Calculated properties

compound & system & method & remark & result \\
\hline
cubic boron nitride & B_N, charge state -2 & r2SCAN meta-GGA & such values missed their lab check, which had only other elements & initial-state B 1s BE shift vs. pristine bulk (one atom, 0.0 Å from defect center) -9.58 eV; B 1s core-electron binding energy shift ΔCEBE referenced to defect-free bulk (initial-state model, mean of 4 atoms at a distance of 1.6 Å from the defect centre) -3.70 eV \\
cubic boron arsenide & V_B–H_i pair, charge state -2 & r2SCAN meta-GGA & such values missed their lab check, which had only other elements & B 1s core-electron binding energy shift ΔCEBE referenced to defect-free bulk (initial-state model, mean of 3 atoms at a distance of 3.1 Å from the defect centre) -0.64 eV; B 1s core-electron binding energy shift ΔCEBE referenced to defect-free bulk (initial-state model, mean of 6 atoms at a distance of 3.4 Å from the defect centre) -0.95 eV; initial-state B 1s BE shift vs. pristine bulk (one atom, 3.6 Å from defect center) -0.93 eV; B 1s core-electron binding energy shift ΔCEBE referenced to defect-free bulk (initial-state model, mean of 2 atoms at a distance of 3.7 Å from the defect centre) -0.94 eV \\